DFT results

1. gaseous ZnCl(hmds), name: (bis(trimethylsilyl)amido)chlorozinc: r2SCAN-D4//ωB97X-D3(BJ) (remark: not checked against measurements) vertical ionization energy 8.28 eV, adiabatic ionization energy 8.00 eV, adiabatic electron affinity 0.81 eV, anion vertical detachment energy 2.26 eV
2. gaseous GaEt, name: ethylgallium: B2GP-PLYP-D3(BJ)//ωB97X-D3(BJ) vertical ionization energy 7.56 eV
3. gaseous PhNO2, name: nitrobenzene: B2GP-PLYP-D3(BJ)//ωB97X-D3(BJ) vertical ionization energy 10.07 eV, adiabatic ionization energy 9.84 eV, adiabatic electron affinity 0.89 eV
4. gaseous Ru(allyl)I(CO), name: (allyl)(carbonyl)iodoruthenium: r2SCAN-D4//ωB97X-D3(BJ) (remark: not checked against measurements) vertical ionization energy 8.15 eV, adiabatic ionization energy 7.93 eV, adiabatic electron affinity 1.83 eV
5. gaseous IrF3(OH), name: trifluoro(hydroxo)iridium: ωB97M-V//ωB97X-D3(BJ) (remark: not checked against measurements; includes a large, rough spin-orbit shift; spin-contaminated) vertical ionization energy 11.56 eV
6. gaseous GaMe2(nPr), name: dimethyl(propyl)gallium: CCSD(T)//ωB97X-D3(BJ) vertical ionization energy 9.15 eV
7. gaseous Y(SH), name: (sulfanyl)yttrium: PBE0-D3(BJ)//ωB97X-D3(BJ) (remark: not checked against measurements) vertical ionization energy 6.18 eV, adiabatic ionization energy 6.16 eV, vertical electron affinity 0.67 eV, adiabatic electron affinity 0.74 eV, anion vertical detachment energy 0.78 eV
8. gaseous SiMe(NH2)2, name: diamido(methyl)silicon: B2GP-PLYP-D3(BJ)//ωB97X-D3(BJ) (remark: not checked against measurements) vertical ionization energy 6.77 eV, adiabatic ionization energy 5.37 eV, vertical electron affinity 0.09 eV, adiabatic electron affinity 0.67 eV, anion vertical detachment energy 1.56 eV
9. gaseous SOF, name: fluorooxosulfur: PBE0-D3(BJ)//ωB97X-D3(BJ) (remark: not checked against measurements) vertical ionization energy 10.22 eV, adiabatic ionization energy 9.97 eV, vertical electron affinity 0.90 eV, anion vertical detachment energy 1.51 eV
10. gaseous RhMeF, name: fluoro(methyl)rhodium: CCSD(T)//ωB97X-D3(BJ) (remark: not checked against measurements) vertical ionization energy 9.05 eV, adiabatic ionization energy 8.89 eV, vertical electron affinity 1.53 eV, adiabatic electron affinity 2.15 eV, anion vertical detachment energy 2.50 eV
11. gaseous NbF2Cl2, name: dichlorodifluoroniobium: PBE0-D3(BJ)//ωB97X-D3(BJ) (remark: not checked against measurements) vertical ionization energy 8.44 eV, adiabatic ionization energy 8.03 eV, vertical electron affinity 1.30 eV
12. gaseous Ir(SiH3)(CO)3, name: tricarbonyl(silyl)iridium: r2SCAN-D4//ωB97X-D3(BJ) (remark: not checked against measurements) vertical ionization energy 8.81 eV, adiabatic ionization energy 8.35 eV, vertical electron affinity 1.66 eV, adiabatic electron affinity 2.25 eV, anion vertical detachment energy 2.77 eV
13. gaseous SbI3, name: antimony triiodide: r2SCAN-D4//ωB97X-D3(BJ) (remark: not checked against measurements) vertical ionization energy 8.73 eV, adiabatic ionization energy (the cation is rearranged) 8.79 eV, adiabatic electron affinity 2.34 eV
14. gaseous SrI, name: strontium monoiodide: PBE0-D3(BJ)//ωB97X-D3(BJ) (remark: not checked against measurements; the neutral has a lower form) vertical ionization energy 5.57 eV, adiabatic ionization energy 5.60 eV, adiabatic electron affinity 1.22 eV
15. gaseous NEtMe, name: ethylmethylaminyl radical: CCSD(T)//ωB97X-D3(BJ) (remark: not checked against measurements; spin-contaminated) vertical ionization energy 9.49 eV
16. gaseous Ti(CF3)Cl3, name: trichloro(trifluoromethyl)titanium: B2GP-PLYP-D3(BJ)//ωB97X-D3(BJ) (remark: not checked against measurements) vertical ionization energy 11.13 eV, adiabatic ionization energy (the cation is rearranged) 10.16 eV, vertical electron affinity 2.34 eV, adiabatic electron affinity 2.92 eV, anion vertical detachment energy 3.35 eV
17. gaseous Ge(vinyl), name: vinylgermanium: ωB97M-V//ωB97X-D3(BJ) (remark: not checked against measurements) vertical ionization energy 6.90 eV, adiabatic ionization energy 6.74 eV, vertical electron affinity 0.83 eV, adiabatic electron affinity 0.98 eV, anion vertical detachment energy 0.97 eV
18. gaseous V(O)H2, name: dihydridooxovanadium: B2GP-PLYP-D3(BJ)//ωB97X-D3(BJ) (remark: not checked against measurements) vertical ionization energy 8.97 eV, adiabatic ionization energy (the cation is rearranged) 7.35 eV, vertical electron affinity 0.80 eV, adiabatic electron affinity 1.73 eV, anion vertical detachment energy 1.97 eV
19. gaseous BMeCl2, name: dichloro(methyl)borane: B2GP-PLYP-D3(BJ)//ωB97X-D3(BJ) vertical ionization energy 11.45 eV, adiabatic ionization energy 10.86 eV
20. gaseous AlHMe2, name: hydridodimethylaluminium (DMAH): CCSD(T)//ωB97X-D3(BJ) vertical ionization energy 10.18 eV, adiabatic ionization energy 9.26 eV
21. gaseous PCl2(NEt2), name: dichloro(diethylamino)phosphine: ωB97M-V//ωB97X-D3(BJ) (remark: not checked against measurements) vertical ionization energy 9.09 eV, adiabatic electron affinity 0.78 eV, anion vertical detachment energy 3.11 eV
22. gaseous MnI(CO)4, name: tetracarbonyliodomanganese: B2GP-PLYP-D3(BJ)//ωB97X-D3(BJ) (remark: not checked against measurements; the double hybrid and the other functionals disagree) vertical ionization energy 9.35 eV
23. gaseous BF(OH2), name: aquafluoroboron: CCSD(T)//ωB97X-D3(BJ) (remark: not checked against measurements; the neutral has a lower form) vertical ionization energy 10.67 eV, adiabatic ionization energy 8.15 eV, adiabatic electron affinity (the anion is in loosely held pieces) 2.24 eV
24. gaseous P(SH)2, name: bis(sulfanyl)phosphorus: r2SCAN-D4//ωB97X-D3(BJ) (remark: not checked against measurements) vertical ionization energy 7.53 eV, adiabatic ionization energy 7.40 eV, vertical electron affinity 0.68 eV, adiabatic electron affinity 1.59 eV, anion vertical detachment energy 1.95 eV
25. gaseous TaF5(C2H4), name: (ethylene)pentafluorotantalum: B2GP-PLYP-D3(BJ)//ωB97X-D3(BJ) (remark: not checked against measurements) vertical ionization energy 11.95 eV, vertical electron affinity 0.36 eV, adiabatic electron affinity 1.65 eV, anion vertical detachment energy 2.88 eV
26. gaseous SeMeBr, name: bromo(methyl)selenium: ωB97M-V//ωB97X-D3(BJ) (remark: not checked against measurements) vertical ionization energy 8.71 eV, adiabatic ionization energy 8.63 eV, vertical electron affinity 0.29 eV, adiabatic electron affinity 1.59 eV, anion vertical detachment energy 2.87 eV
27. gaseous SeO2Cl2, name: dichlorodioxoselenium: B2GP-PLYP-D3(BJ)//ωB97X-D3(BJ) (remark: not checked against measurements) vertical ionization energy 12.27 eV, adiabatic ionization energy 11.57 eV, vertical electron affinity 1.99 eV, anion vertical detachment energy 4.70 eV
28. gaseous RuH2F, name: fluorodihydridoruthenium: B2GP-PLYP-D3(BJ)//ωB97X-D3(BJ) (remark: not checked against measurements; a species has a lower, rearranged form) vertical ionization energy 9.31 eV, adiabatic ionization energy (the cation is rearranged) 8.18 eV, vertical electron affinity 1.35 eV, adiabatic electron affinity 2.17 eV
29. gaseous Ga(NHMe), name: (methylamido)gallium: PBE0-D3(BJ)//ωB97X-D3(BJ) vertical ionization energy 8.39 eV
30. gaseous WF2Cl3, name: trichlorodifluorotungsten: ωB97M-V//ωB97X-D3(BJ) (remark: not checked against measurements) vertical ionization energy 9.38 eV, adiabatic ionization energy 8.81 eV, vertical electron affinity 2.79 eV, adiabatic electron affinity 3.20 eV, anion vertical detachment energy 3.62 eV
31. gaseous YMeCl2, name: dichloro(methyl)yttrium: r2SCAN-D4//ωB97X-D3(BJ) (remark: not checked against measurements) vertical ionization energy 9.20 eV, adiabatic ionization energy 8.35 eV, vertical electron affinity 1.20 eV, adiabatic electron affinity 1.30 eV, anion vertical detachment energy 1.40 eV
32. gaseous SnCl3(NEtMe), name: trichloro(ethylmethylamido)tin: B2GP-PLYP-D3(BJ)//ωB97X-D3(BJ) (remark: not checked against measurements) vertical ionization energy 8.93 eV, vertical electron affinity 0.55 eV, adiabatic electron affinity 1.95 eV, anion vertical detachment energy 3.19 eV